[SevenNet-0 (machine-learned potential)] MnInAl2 (space group I4/mmm): formation enthalpy = 0.1 eV atom⁻¹
[r2SCAN-L] HfZr4MoN6 (space group P3m1): formation enthalpy = -1.5 eV atom⁻¹
[PET-MAD-S 1.6 (machine-learned potential)] PtPbF6 (space group R-3): formation enthalpy = -2.0 eV atom⁻¹
[rSCAN] MgRhCu2 (space group I-4m2): formation enthalpy = -0.2 eV atom⁻¹
[r2SCAN+SOC] Ag4Pt2GaGe (space group P-6m2): formation enthalpy = -0.1 eV atom⁻¹
[r2SCAN+rVV10+SOC] CuGaTeS (space group Cc): formation enthalpy = -0.5 eV atom⁻¹
[SevenNet-l3i5+D3(BJ) (machine-learned potential)] TiSb2O6F2 (space group P-3): formation enthalpy = -1.8 eV atom⁻¹
[r2SCAN+rVV10] SnGeBi2Te5 (space group R3m): formation enthalpy = -0.2 eV atom⁻¹
[DFT (r2SCAN)] AuCdCuZn (space group F-43m): formation enthalpy = -0.1 eV atom⁻¹
[r2SCAN+rVV10] BaSrCdF6 (space group Imm2) (remark: doubtful: it includes the strain energy of another functional's geometry): formation enthalpy = -3.6 eV atom⁻¹
[PET-OMAD-S (machine-learned potential)] ZrTaTi2Si4 (space group Pm): formation enthalpy = -0.8 eV atom⁻¹
[r2SCAN+SOC] Ta2W2Mo (space group I4mm) (remark: doubtful: it includes the strain energy of another functional's geometry): formation enthalpy = -0.1 eV atom⁻¹
[DFT (LDA)] K2PdS2 (space group Cmc2_1) (remark: doubtful: it includes the strain energy of another functional's geometry): formation enthalpy = -1.0 eV atom⁻¹
[HSE06+D3(BJ)] FeTaTe3 (space group P21/m): formation enthalpy = -0.3 eV atom⁻¹
[SCAN] NaBeP (space group P-6m2): formation enthalpy = -0.6 eV atom⁻¹
[DFT (LDA)] WCrN (space group P4/nmm): formation enthalpy = -0.4 eV atom⁻¹
[HSE06+D3(BJ)] ReMo2S4SeTe (space group Cm) (remark: doubtful: it includes the strain energy of another functional's geometry): formation enthalpy = -0.7 eV atom⁻¹
[rMS-RPBEl] Zr6CuP2 (space group P-62m) (remark: doubtful: it includes the strain energy of another functional's geometry): formation enthalpy = -0.8 eV atom⁻¹
[DFT (r2SCAN)] ScMoC2 (space group P6_3/mmc): formation enthalpy = -0.5 eV atom⁻¹
[BLYP] Bi2CrInO6 (space group R3) (remark: doubtful: it includes the strain energy of another functional's geometry): formation enthalpy = -1.5 eV atom⁻¹
[DFT-PBEsol] Cs2TeI3Cl3 (space group Fmm2): formation enthalpy = -1.2 eV atom⁻¹
[DFT-PBEsol] LaNi2Ga (space group R-3m): formation enthalpy = -0.5 eV atom⁻¹
[DFT (r2SCAN)] Sn3Ge3Pb4 (space group R3m): formation enthalpy = 0.2 eV atom⁻¹
[WC] Y5Ge2O12 (space group C2/m) (remark: doubtful: it includes the strain energy of another functional's geometry): formation enthalpy = -3.0 eV atom⁻¹